Computed values

r²SCAN with semicore states run on In-Ga-Zn oxide (amorphous, 10:1:1 metal atomic ratio), In atom (bonded to 5 O at 2.07 to 2.28 Å) (the lower in coupling of 2 such), undefected host, quenched structure no. 1 (remark: such values missed their lab check, which had only other elements; a learned potential made the glass) finished: ¹¹⁵In NQCC (C_Q) = 151 MHz